Simulation summary

According to r2SCAN, SrRh₂Ga₂ in Fddd, orthorhombic has a formation enthalpy of -0.8 eV atom⁻¹.